Formula	Space group	Method	Volume [Å3/atom]
Au$_{4}$FN	I$\bar{4}$m2, #119	DFT-r2SCAN	16.9
GeHf$_{2}$O$_{8}$Ti	P$\bar{4}$m2, #115	MACE-MPA-0 (machine-learned potential)	10.8
O$_{4}$SiSn	Pmma, #51	DFT-PBE	22.6
ZnSnN2	R3m	SevenNet-0 (machine-learned potential)	14.1